First-principles data

- RbPbRhF6 (space group F-43m): WC harmonic average of the effective mass of holes over crystal directions 5.505 mₑ
- Nb2Re2S7Te (space group Pm): r²SCAN+D3(BJ) harmonic average of the effective mass of holes over crystal directions 1.024 mₑ, isotropic shear modulus μ (Hill approximation) 36.79 GPa, VRH Young's modulus 90.06 GPa, Poisson's ratio (Voigt–Reuss–Hill average) 0.224
- Ba2In3GaO8 (space group P3): PBEsol harmonic average of the effective mass of holes over crystal directions 0.876 mₑ
- ordered Ge0.25Si0.75O2 (space group P2/m): PBEsol harmonic average of the effective mass of holes over crystal directions 1.240 mₑ
- MgSc2O4 (space group Cmce), on the lattice of MgLu2O4: mBEEF (remark: doubtful) harmonic average of the effective mass of holes over crystal directions 1.271 mₑ
- Sr10N4SeS3 (space group P1), -3% biaxial strain in the (010) plane, other dimensions held: r2SCAN harmonic average of the effective mass of holes over crystal directions 1.983 mₑ, energy relative to the unstrained structure 19.29 meV atom⁻¹, half-trace of the in-plane stress tensor (compression negative) -4.282 GPa
- Ga4TeSe3 (space group P63mc), +0.5% uniaxial strain along [1-100]: r²SCAN+D4 harmonic average of the effective mass of holes over crystal directions 0.227 mₑ
- Ag4Cl2IBr (space group Aem2): LDA harmonic average of the effective mass of holes over crystal directions 0.622 mₑ
- C6H14F2N2O10Sn2 (space group P-1), at 1 GPa: TASK (remark: doubtful) harmonic average of the effective mass of holes over crystal directions 2.557 mₑ
- willemite-II trisilicon tetranitride, +0.5% biaxial strain in the (001) plane: GFN1-xTB (tight binding) (remark: doubtful) harmonic average of the effective mass of holes over crystal directions 2.382 mₑ
- vacancy-ordered double perovskite Rb2SeBr6, +2.4% uniaxial strain along [111]: TASK harmonic average of the effective mass of holes over crystal directions 2.289 mₑ
- RbTe (space group Pbam), +0.8% uniaxial strain along [100]: PBEsol harmonic average of the effective mass of holes over crystal directions 0.553 mₑ, energy relative to the unstrained structure 0.122 meV atom⁻¹, σ (uniaxial, tension positive) 0.142 GPa
- MgMnF6 (space group P312): mTASK (remark: doubtful) harmonic average of the effective mass of holes over crystal directions 5.019 mₑ
- monogermane (space group I-43m): rev-vdW-DF2 (remark: doubtful) harmonic average of the effective mass of holes over crystal directions 1.257 mₑ
- C16H11N3 (space group P-1), at 1 GPa: r²SCAN+D3(BJ) harmonic average of the effective mass of holes over crystal directions 2.005 mₑ
- WAlO4 (space group C2/m), +3% biaxial strain in the (100) plane: r²SCAN-L (remark: doubtful) harmonic average of the effective mass of holes over crystal directions 4.911 mₑ
- BeZn3TeS3 (space group Imm2), Cm order with 42% unlike pairs: r2SCAN harmonic average of the effective mass of holes over crystal directions 0.356 mₑ, optical transition energy (median) 6.306 eV, energy relative to the ordered R3m structure 10.04 meV atom⁻¹
- C2Cl6Se (space group P21/m), at 3 GPa: r²SCAN+D3(BJ) harmonic average of the effective mass of holes over crystal directions 1.322 mₑ
- AsTaO4 (space group Cmc21): r2SCAN (remark: doubtful) harmonic average of the effective mass of holes over crystal directions 2.478 mₑ
- ordered In1.5Al0.5O3 (space group R3), at 9 GPa: mBJ (remark: doubtful) harmonic average of the effective mass of holes over crystal directions 2.715 mₑ
- Cs2PbClI3 (space group Immm): PBEsol harmonic average of the effective mass of holes over crystal directions 0.271 mₑ
- Ga6AlP3As4 (space group Imm2): PBEsol harmonic average of the effective mass of holes over crystal directions 0.157 mₑ
- C22H12S2 (space group P21): PBEsol+D3(BJ) harmonic average of the effective mass of holes over crystal directions 2.035 mₑ
- CsAgO2 (space group Pmmm): MGGAC (remark: doubtful) harmonic average of the effective mass of holes over crystal directions 2.055 mₑ